{"compound": "pristine Ta(110)", "system": "ordered monolayer of the phosphonic acid C12H11O3P (R-PO(OH)2 → RPO3H* + ½ H2, R = biphenyl-4-yl), 4.35 molecules per nm², 2 per cell", "method": "BEEF-vdW on rev-vdW-DF2 geometries", "remark": "this kind of calculation missed its lab check; such changes were mostly too negative", "change in work function on coating [eV]": -2.41}
{"compound": "adsorbate-free rutile-type GeO2(110)", "system": "ordered monolayer of the amine C8H19N (R-NH2 → RNH2*, R = octyl), 2.8 molecules per nm², 1 per cell", "method": "r2SCAN+rVV10 on rev-vdW-DF2 geometries", "remark": "this kind of calculation missed its lab check; sensitive to the slab's thickness; such changes were mostly too negative", "change in work function on coating (the step in the vacuum level, with no band bending) [eV]": -2.84}
{"compound": "bare (10-10)-oriented AlN surface", "system": "ordered monolayer of the carboxylic acid C5H10O2 (R-COOH → RCOO* + H*, R = butyl, H* on a surface anion), 2.59 molecules per nm², 2 per cell", "method": "r2SCAN+rVV10 on rev-vdW-DF2 geometries", "remark": "this kind of calculation missed its lab check; such changes were mostly too negative", "change in work function on coating (the step in the vacuum level, with no band bending) [eV]": -1.63}
{"compound": "pristine m-HfO2(001)", "system": "ordered monolayer of the sulfonic acid C10H5F17O3S (R-SO3H → RSO3* + H*, R = 1H,1H,2H,2H-perfluorodecyl, H* on a surface anion), 1.9 molecules per nm², 1 per cell", "method": "r2SCAN+rVV10 on rev-vdW-DF2 geometries", "remark": "this kind of calculation missed its lab check; such changes were mostly too negative; the surface may rebuild to a lower form; includes a rearrangement of the surface", "change in work function on coating (the step in the vacuum level, with no band bending) [eV]": -0.28}
{"compound": "bare wurtzite ZnO(10-10)", "system": "ordered monolayer of the phosphonic acid C6H7O3P (R-PO(OH)2 → RPO3H* + H*, R = phenyl, H* on a surface anion), 2.39 molecules per nm², 2 per cell", "method": "BEEF-vdW on rev-vdW-DF2 geometries", "remark": "this kind of calculation missed its lab check; such changes were mostly too negative; protons moved, so the layer isn't quite the equation's product", "change in work function on coating (the step in the vacuum level, with no band bending) [eV]": -0.05}
{"compound": "adsorbate-free rutile-type TiO2(110)", "system": "ordered monolayer of the phosphonic acid C4H11O3P (R-PO(OH)2 → RPO3H* + H*, R = butyl, H* on a surface anion), 3.49 molecules per nm², 2 per cell", "method": "optB88-vdW on rev-vdW-DF2 geometries", "remark": "this kind of calculation missed its lab check; sensitive to the slab's thickness; such changes were mostly too negative; protons moved, so the layer isn't quite the equation's product", "change in work function on coating (the step in the vacuum level, with no band bending) [eV]": -1.43}
{"compound": "bare Co(0001)", "system": "ordered monolayer of the phosphonic acid C12H24F3O3P (R-PO(OH)2 → RPO3H* + ½ H2, R = 12,12,12-trifluorododecyl), 3.17 molecules per nm², 1 per cell", "method": "optB88-vdW on rev-vdW-DF2 geometries", "remark": "this kind of calculation missed its lab check; such changes were mostly too negative; noisy by about 0.05 eV", "change in work function on coating [eV]": -0.20}
{"compound": "bare (100)-oriented TiN surface", "system": "ordered monolayer of the carboxylic acid C7HF5O2 (R-COOH → RCOO* + ½ H2, R = pentafluorophenyl), 3.2 molecules per nm², 2 per cell", "method": "rev-vdW-DF2", "remark": "this kind of calculation missed its lab check; such changes were mostly too negative", "change in work function on coating [eV]": 1.28}
{"compound": "bare (110)-oriented RuO2 surface", "system": "ordered monolayer of the amine C18H39N (R-NH2 → RNH2*, R = octadecyl), 2.55 molecules per nm², 1 per cell", "method": "r2SCAN+rVV10 on rev-vdW-DF2 geometries", "remark": "this kind of calculation missed its lab check; r2SCAN+rVV10's magnetism here may be an artefact; such changes were mostly too negative; without spin, though the layer may be magnetic", "change in work function on coating [eV]": -1.76}
{"compound": "bare θ-TaN(0001), ending in Ta", "system": "ordered monolayer of the thiol C10H5F17S (R-SH → RS* + ½ H2, R = 1H,1H,2H,2H-perfluorodecyl), 2.69 molecules per nm², 1 per cell", "method": "BEEF-vdW on rev-vdW-DF2 geometries", "remark": "this kind of calculation missed its lab check; such changes were mostly too negative", "change in work function on coating [eV]": -0.65}
{"compound": "pristine Nb(110)", "system": "ordered monolayer of the thiol C12H26S (R-SH → RS* + ½ H2, R = dodecyl), 5.21 molecules per nm², 2 per cell", "method": "optB88-vdW on rev-vdW-DF2 geometries", "remark": "this kind of calculation missed its lab check; such changes were mostly too negative; noisy by about 0.05 eV", "change in work function on coating [eV]": -2.25}
{"compound": "pristine Au(111)", "system": "ordered monolayer of the phosphonic acid C2H7O3P (R-PO(OH)2 → RPO3H* + ½ H2, R = ethyl), 3.92 molecules per nm², 2 per cell", "method": "optB88-vdW on rev-vdW-DF2 geometries", "remark": "this kind of calculation missed its lab check; such changes were mostly too negative; noisy by about 0.05 eV; without the herringbone reconstruction", "change in work function on coating [eV]": -0.68}